DFT results

r²SCAN+rVV10 predicts that Br4Cs3Tl (Pmmm) has a total magnetic moment per atom of 0.00 μB/atom.
optB86b-vdW predicts that GaTeCl (Pnnm) has a total magnetic moment per atom of 0.00 μB/atom.
DFT (PBE) gives Cd3Na (Pm-3m) a total magnetic moment per atom of 0.00 μB/atom.
HSE06 hybrid DFT predicts that Pb2ThO4 (P-3m1) has a total magnetic moment per atom of 0.00 μB/atom.
r2SCAN meta-GGA gives Ru2Tc (P63/mmc) a total magnetic moment per atom of 0.00 μB/atom.
r2SCAN meta-GGA predicts that Al2BaSe4 (Cccm) has a total magnetic moment per atom of 0.00 μB/atom.
r²SCAN+rVV10 predicts that Cl4I2Rb2Te (I4/m) has a total magnetic moment per atom of 0.00 μB/atom.
r2SCAN meta-GGA predicts that RhTi (P4/mmm) (remark: the magnetic order is undecided) has a total magnetic moment per atom of 0.00 μB/atom.
r2SCAN meta-GGA predicts that Ca2O6SnTi (P21/c) has a total magnetic moment per atom of 0.00 μB/atom.
r2SCAN meta-GGA predicts that Li2BeSiTe4 (I-4) has a total magnetic moment per atom of 0.00 μB/atom.
r2SCAN meta-GGA predicts that Co2PaU (P213) (remark: the magnetic order is undecided) has a total magnetic moment per atom of 0.06 μB/atom.
r²SCAN+rVV10 gives ClISi (C2/m) a total magnetic moment per atom of 0.00 μB/atom.
r²SCAN+D4 predicts that cristobalite-like germanium diselenide (I-42d) has a total magnetic moment per atom of 0.00 μB/atom.
r2SCAN meta-GGA predicts that ThCoH8 (Fm-3m) has a total magnetic moment per atom of 0.00 μB/atom.
r2SCAN meta-GGA predicts that La3Mo2N6 (I4/mmm) has a total magnetic moment per atom of 0.00 μB/atom.
r²SCAN+rVV10 predicts that Se2SmTl (R-3m) (remark: 4f moments left out) has a total magnetic moment per atom of 0.00 μB/atom.
HSE06+D3 predicts that Cl6HfHg2 (P-1) has a total magnetic moment per atom of 0.00 μB/atom.
r2SCAN meta-GGA gives Zn4Si2O7(OH)2·H2O (Imm2) a total magnetic moment per atom of 0.00 μB/atom.
r2SCAN meta-GGA gives LaNi4Cu (P-6m2) a total magnetic moment per atom of 0.17 μB/atom.
r2SCAN meta-GGA gives LiMg2N4Tc (Pc) a total magnetic moment per atom of 0.00 μB/atom.
r2SCAN meta-GGA gives MoCu4Be7 (P3m1) a total magnetic moment per atom of 0.00 μB/atom.
r2SCAN meta-GGA gives Bi3LaO4S2 (Pm) a total magnetic moment per atom of 0.00 μB/atom.
r2SCAN meta-GGA predicts that AsNiSc2 (Amm2) has a total magnetic moment per atom of 0.00 μB/atom.
r2SCAN meta-GGA gives Br2CaO4 (Fddd) a total magnetic moment per atom of 0.00 μB/atom.
r2SCAN meta-GGA gives BiF6NaRb2 (Fm-3m) a total magnetic moment per atom of 0.00 μB/atom.
r2SCAN meta-GGA gives HgSnSr (P63mc) a total magnetic moment per atom of 0.00 μB/atom.
r²SCAN+rVV10 gives Cu3KTe2 (C2/m) a total magnetic moment per atom of 0.00 μB/atom.
r²SCAN+rVV10 gives Cl6PrSc (P-6) (remark: 4f moments left out) a total magnetic moment per atom of 0.00 μB/atom.
r²SCAN+rVV10 predicts that zirconium tetrabromide (I-42m) has a total magnetic moment per atom of 0.00 μB/atom.
r²SCAN+D4 gives titanium oxysulfate (Cmcm) a total magnetic moment per atom of 0.00 μB/atom.
DFT (PBEsol) gives Al2RuTc (P4/nmm) a total magnetic moment per atom of 0.00 μB/atom.
r2SCAN meta-GGA predicts that RbK3Te4 (P-6m2) has a total magnetic moment per atom of 0.00 μB/atom.